Calculated properties

We ran r2SCAN+SOC on electron transport in M'-yttrium orthotantalate (space group P2/c) and found that its S (900 K, doping 1e+18 cm⁻³) is -775 uV/K, its S (900 K, doping 1e+19 cm⁻³) is -577 uV/K, its S (900 K, doping 1e+20 cm⁻³) is -380 uV/K and its S (900 K, doping 1e+21 cm⁻³) is -189 uV/K. We ran r2SCAN+SOC on CdSbP (space group C2) (remark: The undoped crystal's own electrons and holes change the coefficient by 10 μV/K or more up to 10¹⁸ per cm³ at 600 K and up to 10¹⁹ at 900 K, and the second set's often at heavier doping and lower temperature too. Those values hang on the gap, and on giving electrons and holes the same relaxation time. r2SCAN usually makes a gap too narrow. HSE06 gives these bands a gap of 0.69 eV) and found that its carrier concentration n = p in the undoped material at 300 K is 8.2e+14 cm⁻³, its carrier concentration n = p in the undoped material at 600 K is 2.8e+17 cm⁻³ and its carrier concentration n = p in the undoped material at 900 K is 2.9e+18 cm⁻³.